First-principles data

| formula | system | functional | remark | Fermi contact coupling of 29Si at the atom carrying the most spin, charge state +1 [MHz] |
|---|---|---|---|---|
| Si vacancy near the SiO₂/Si₀.₅Ge₀.₅(001) interface (Si₀.₅Ge₀.₅ strained to Si) | Si₀.₅Ge₀.₅ side of interface 1, d = 4.9 Å, NN = 2 Ge + 2 Si | HSE06 | one site in one model; this method missed its lab check | -323.9 |